First-principles data

[HSE06 hybrid DFT] (100) orthorhombic KNOF2 surface (Pnma), 10.3 Å film: ionization potential = 7.90 eV